Calculated properties

Crystal & Symmetry & Theory & Inverse screening length [Å⁻¹] \\
\hline
Ca4Al6O12Te & I-43m & a fit to the RPA's screening (on r²SCAN's bands) & 1.26 \\
AgCdAlTe3 & Cm & a fit to the RPA's screening (on r²SCAN's bands) & 1.14 \\
Ag2HgGeS4 & Pc & a fit to the RPA's screening (on r²SCAN's bands) & 1.24 \\
CdAlSbS & R3m & a fit to the RPA's screening (on r²SCAN's bands) & 1.16 \\
Ba4Hf3O10 & I4/mmm & a fit to the RPA's screening (on r²SCAN's bands) & 1.41 \\
GaGeI & Cmcm & a fit to the RPA's screening (on r²SCAN's bands) & 1.13 \\
inverse spinel magnesium indium oxide & Imma & a fit to the RPA's screening (on r²SCAN's bands) & 1.38 \\
Sc4Zr3O12 & P-1 & a fit to the RPA's screening (on r²SCAN's bands) & 1.45 \\